Computed values

formula  symmetry  system  functional  remark  result
gaseous SeH(hmds)  -  name: (bis(trimethylsilyl)amido)hydridoselenium  binary-encounter-Bethe (BEB) theory on Hartree-Fock orbitals with an ωB97M-V threshold  not checked against measurements  total electron-impact ionization cross section at 70 eV 29.6 Å²; total electron-impact ionization cross section at 100 eV 28.4 Å²; total electron-impact ionization cross section at 200 eV 22.0 Å²; total electron-impact ionization cross section at 500 eV 12.7 Å²; total electron-impact ionization cross section at 1000 eV 7.61 Å²
a Ge dangling bond (backed by two Ge and one Si) with added SH near the interface of SiO2 on relaxed Si0.25Ge0.75(001)  -  0.5 Å into the Si0.25Ge0.75 from interface 2  TASK  one site in one model; shallow levels aren't counted; a lower structure may be missing; its depth differs with its charge  stable charge across the gap of Si0.25Ge0.75 0.00 e
one Mn atom on free-standing pristine monolayer h-BN, at 2% biaxial tension  -  -  r2SCAN+rVV10  not checked against measurements  barrier to pass through the sheet from where it lands 5.59 eV
Ru(0001) surface with a monolayer of hydrogen adsorbed at fcc hollow sites  -  O atom (in a molecule with no bond to the surface; bonded to C and Al) of intact adsorbed AlMe2(OiPr), adsorption density 0.99 nm⁻²  r2SCAN on r2SCAN+rVV10 geometries  at best metastable, as a reacted form is lower  Bader charge of O (ground state) -1.40 e; Bader charge of O (with the core hole, counting its charge) -0.80 e; adsorbate's gain of Bader electrons with the core hole (which overstates the charge transfer) 0.26
gas-phase dissociative ionization e⁻ + Co(CO)(NO)(NMe3) → Co(CO)(NO)⁺ + NMe3 + 2 e⁻  -  -  r2SCAN-D4//ωB97X-D3(BJ)  not checked against measurements  thermochemical threshold energy at 0 K 9.28 eV
AlSb (aluminum antimonide)  F-43m  Sb recoil, struck atom bonded to 4 Al, 17.2 eV transferred, single event, 144 atoms per cell, 0 K, initial momentum along [-0.2 -1 -0.57], 29° off the direction to a bonded atom, Al lying 2.3 Å downrange at a lateral offset of 1.3 Å  PBEsol on r2SCAN geometries  not checked against measurements  potential energy over the perfect crystal's (at the trajectory's highest frame) 12.12 eV
yttrium and hydrogen co-doped monoclinic ZrO2 (P21/c) with cation-site and anion-site dopant fractions of 6.25% and 3.12% respectively  -  zero external stress, random alloy modelled by one Zr30Y2O62H2 SQS  r2SCAN+rVV10  -  density 5.731 g/cm³; effective polar phonon frequency 356 cm-1
cubic diamond (carbon)  -  H–Al defect pair (H_i–Al_C), total spin moment of 0 μB in the 0 charge state and 1 μB in the -1 charge state  r2SCAN  the pair isn't bound at some charges  mass-weighted displacement ΔQ between the charge states (0/-1) 2.69 amu^½ Å; largest displacement of an atom between the charge states (0/-1) 1.09 Å
reaction Ni(acac)2* → Ni(CH3C(O)CHC(CH2)O)(acac)* + H* on Ni/Si-terminated NiSi(111) precovered with 5.2 Cl per nm²  -  1.54 nm² cell, acac: acetylacetonate  harmonic transition-state theory on optB88-vdW//rev-vdW-DF2  the same calculation in rev-vdW-DF2 missed its lab check on clean surfaces' barriers; the layer rearranges into a higher form than its reference, and a lower one may exist; the search may have missed a lower arrangement of the layer; any barrier to entering the layer is left out; may be too fast, as any rise to the separated fragments isn't counted  log10 of the reaction probability per collision from the gas (300 °C, if the layer doesn't block it) -6.6
bare Pd(111)  -  C atom (bonded to O and 2 C, and to Pd of the surface; C-O 1.33 Å, C-C 1.47 to 1.53 Å, C-surface Pd 2.12 Å) of intact adsorbed hexafluoroacetylacetone (enol), coverage 0.95 per nm²  PBEsol ΔSCF on r2SCAN+rVV10 geometries  not checked against measurements  core-level C 1s binding-energy shift (relative to C bonded to O and 2 C in gaseous Hhfac, 1.23, 1.43 and 1.54 Å from its heavy neighbours, after adding the adsorbate-free surface's work function) -3.27 eV
H12Si108 model of a-Si:H with 10% H  -  reaction Si-H + HBr → Si-Br + H2 of one molecule with one Si-H bond, one 1.5-Å bond chosen because its product lies low, the Si under attack bonded to 1 H and 3 Si, the departing H to 1 Si  rev-vdW-DF2 on r2SCAN+rVV10 geometries  the same calculation in r2SCAN+rVV10 missed its lab check on reaction energies; a learned potential made the glass; some cells of the glass have a lower form  reaction energy (from the free gas and the empty glass, with the by-product removed to the gas, negative if favourable) -1.04 eV
a-GaZnO (Ga:Zn = 2:1)  -  Ga atom (neighbours O at 1.86, 1.94, 1.98 and 2.03 Å; H at 1.86 Å; nearest metal Zn at 2.88 Å; 1.86 Å from the defect) with the most spin in its sphere at an O vacancy holding two H (charge +1; as H2; the missing O was bonded to 2 Ga and 2 Zn; nearest metals Ga at 2.2 Å, Ga at 2.3 Å, Zn at 2.3 Å, Zn at 2.4 Å and Zn at 3.4 Å)  LAK on r2SCAN geometries  not checked against measurements; a learned potential made the glass; the isotropic part lacks core polarization; this form is never the stable one in HSE06  isotropic ⁶⁹Ga hyperfine coupling 1260 MHz; principal ⁶⁹Ga hyperfine value (smallest in size) 1211 MHz; principal ⁶⁹Ga hyperfine value (middle in size) 1216 MHz; principal ⁶⁹Ga hyperfine value (largest in size) 1355 MHz